Computed values

Q: What does PET-OMAD-S (machine-learned potential) give for Cu2HgSnSe3Te (space group Cm) (-1.5% biaxial strain in the (010) plane)?
A: The lowest zone-centre optic mode frequency (negative when imaginary) is 29.80 cm^-1.

Task: estimate the LDA result for CsKH2I4 (space group I422).
Answer: lowest zone-centre optic mode frequency (negative when imaginary) 16.59 cm^-1

Q: What does r2SCAN give for NiCu4 (space group I4/m) (in the PdCu4 lattice)?
A: The lowest zone-centre optic mode frequency (negative when imaginary) is 138.4 cm^-1.

Q: What does bond-order (force field) give for cubic CdSe (space group F-43m) (under uniaxial strain of -3% in the [110] direction)?
A: The lowest zone-centre optic mode frequency (negative when imaginary) is 228.9 cm^-1.

Q: What does r2SCAN give for InAl4AsSb4 (space group R3m) (under uniaxial strain of -0.75% in the [11-20] direction)?
A: The lowest zone-centre optic mode frequency (negative when imaginary) is 31.95 cm^-1.

Task: estimate the r2SCAN result for Ge5C (space group P21) (+3% uniaxial strain along [010]).
Answer: lowest zone-centre optic mode frequency (negative when imaginary) 63.43 cm^-1

Q: What does r2SCAN give for Pd5Si (space group R32)?
A: The lowest zone-centre optic mode frequency (negative when imaginary) is -32.10 cm^-1.

Q: What does PET-OMat-S (machine-learned potential) give for Y2FeZnC (space group P4/mmm)?
A: The lowest zone-centre optic mode frequency (negative when imaginary) is 55.50 cm^-1.

Q: What does r2SCAN give for SrCdSi (space group P63/mmc) (in the SrAgSi lattice)?
A: The lowest zone-centre optic mode frequency (negative when imaginary) is 70.49 cm^-1, the ab-plane electron-phonon resistivity at 300 K is 74.53 μΩ·cm and the electron-phonon coupling constant λ is 0.504.

Task: estimate the GFN1-xTB (tight binding) result for Ag2CdI4 (space group I-42m) (+2.4% biaxial strain in the (100) plane).
Answer: lowest zone-centre optic mode frequency (negative when imaginary) 35.63 cm^-1

Q: What does LDA give for Tl4As3Bi (space group P-43m)?
A: The lowest zone-centre optic mode frequency (negative when imaginary) is 19.08 cm^-1.

Q: What does PET-OMAD-S (machine-learned potential) give for Au2In3Ag (space group R3m)?
A: The lowest zone-centre optic mode frequency (negative when imaginary) is 27.08 cm^-1.